Calculated properties

1. Y2Mg3Pd2 (C2/m): r2SCAN Y-site V_zz -3.11 ×10²¹ V/m², EFG asymmetry (Y) 0.54, Pd-site V_zz 5.58 ×10²¹ V/m², EFG asymmetry (Pd) 0.72, magnitude of the Pd quadrupole coupling constant 89.0 MHz, highest ν_NQR(Pd) 24.7 MHz
2. Sc2Pd3Cu4 (C2/m): r2SCAN Sc-site V_zz 1.23 ×10²¹ V/m², EFG asymmetry (Sc) 0.26, magnitude of the Sc quadrupole coupling constant 6.53 MHz, highest ν_NQR(Sc) 1.39 MHz
3. LaCu2CmO4 (P-3m1): HSE06 theoretical minimum direct energy gap 3.85 eV, theoretical E_g^SOC 3.64 eV
4. Sc2GeSb (Cmcm): r2SCAN real dielectric function ε_1(633 nm) 8.5, Im(ε) at 633 nm 16